| crystal | space group | functional | result |
|---|---|---|---|
| Cu2MgGeTe4 | I-42m, tetragonal | r²SCAN+rVV10 | conduction-band density-of-states effective mass 0.50 m₀; effective conduction band density of states (300 K) 8.9e+18 cm^-3; ΔE to next CB 1.13 eV; effective mass of holes 0.51 m₀; hole density-of-states effective mass 1.2 m₀; Nv at 300 K 3.2e+19 cm^-3 |
| Cs3Na2NpCl9 | P-3m1, trigonal | r²SCAN+rVV10 | conduction-band density-of-states effective mass 7.8 m₀; effective conduction band density of states (300 K) 5.5e+20 cm^-3; energy of the next same-spin conduction band above the lowest conduction band 0.00 eV; E_CBM(opposite spin) − E_CBM 0.50 eV; effective mass of holes 3.8 m₀; hole density-of-states effective mass 8.9 m₀ |